DFT results

compound & case & method & result \\
\hline
gas-phase ligand exchange Ir(acac)3 + BH3 → IrH(acac)2 + BH2OC(CH3)(CHC(CH3)(O)) & acac: acetylacetonate & ωB97X-D3(BJ) & transition-state entropy at 298 K and 1 bar (relative to the separated reactants, singlet path, step 2 of 2) -146.0 J/(mol K); zero-point contribution to the transition-state enthalpy (relative to the separated reactants, singlet path, step 2 of 2) 11.7 kJ/mol \\
the gas-phase ligand exchange TaCp(CO)4 + AlH3 → TaH(CO)4 + AlH2Cp & - & ωB97X-D3(BJ) & transition-state entropy at 298 K and 1 bar (relative to the separated reactants, singlet path, step 1 of 2) -167.4 J/(mol K); zero-point contribution to the transition-state enthalpy (relative to the separated reactants, singlet path, step 1 of 2) 8.7 kJ/mol \\
gas-phase oxidative addition Rh(EtCp) + CH4 → RhH(EtCp)(CH3) & - & ωB97X-D3(BJ) & transition-state entropy at 298 K and 1 bar (relative to the separated reactants, singlet path, step 2 of 2) -151.4 J/(mol K); zero-point contribution to the transition-state enthalpy (relative to the separated reactants, singlet path, step 2 of 2) -2.4 kJ/mol \\